[r2SCAN] Ag3P2Te (P21/c): net moment = 0.00 μB/atom
[r2SCAN] Zn2H2(BF4)F (Cm): net moment = 0.00 μB/atom
[HSE06+D3] monoclinic AgPb2Br5 (silver lead bromide) (C2/c, No. 15): net moment = 0.00 μB/atom
[r²SCAN+rVV10] tetragonal Na3In4Te8 (sodium indium telluride) (P422, No. 89): net moment = 0.00 μB/atom
[r2SCAN] orthorhombic sodium ditungstate (Cmce, No. 64): net moment = 0.00 μB/atom
[r²SCAN+rVV10] TlMgCl3 (Pm-3m): net moment = 0.00 μB/atom
[r²SCAN+rVV10] Ca2MgP2 (Pnma): net moment = 0.00 μB/atom
[LDA] TlPbSb (P-6m2): net moment = 0.00 μB/atom
[r2SCAN] trigonal CaZr2N3 (calcium zirconium nitride) (P-3m1, No. 164): net moment = 0.00 μB/atom
[r²SCAN+rVV10] rhombohedral magnesium niobate (R3, No. 146): net moment = 0.00 μB/atom
[HSE06] rhombohedral MgGa2N2 (magnesium gallium nitride) (R-3m, No. 166): net moment = 0.00 μB/atom
[r²SCAN+rVV10] CsRbCu2Se2 (Amm2): net moment = 0.00 μB/atom